Calculated properties

| crystal | symmetry | case | functional | remark | result |
|---|---|---|---|---|---|
| Sn4Pb4S2Te3Se3 | P2/m, no. 10 | - | revTPSS | doubtful: it includes the strain energy of another functional's geometry | energy of mixing from Pb2Sn2SSe3 and Pb2Sn2STe3 in the R-3m structure 20.93 meV/atom |
| ZrCu3NaTeSeS2 | Cm, no. 8 | - | r2SCAN | - | hole mass (harmonic mean over directions) 0.685 m_e; shear modulus (Hill average) 21.47 GPa; Young's modulus (Hill average) 54.88 GPa; Poisson's ratio (Hill average) 0.278; longitudinal speed of sound in a polycrystal 3.841 km/s; transverse speed of sound in a polycrystal 2.129 km/s |
| Zr3MgN4 | I4/mmm, no. 139 | - | vdW-DF3-opt1 | doubtful: it includes the strain energy of another functional's geometry | energy of formation -1.87 eV per atom |
| GaCd2AgSe4(010) surface | Cm, no. 8 | 6.3 Å thick film | r2SCAN | - | ionization potential 5.59 eV |
| BiScSe3(010) surface | P21/m, no. 11 | 3.9 Å thick film | WC | - | electron affinity 3.98 eV |
| AlMg2NaSe2S2 | Fmm2, no. 42 | - | DD-RSH-CAM | - | calculated band gap 4.62 eV |
| Hg3SSe2 | Cmc21, no. 36 | - | HSE06 | - | volume 28.4 Å³ per atom |
| 1T-HfS2 | P-3m1 | Ir substituting for Hf, 1 in 9 | LDA | doubtful | net spin moment of the cell 0.006 μB; largest spin moment on one atom 0.000 μB |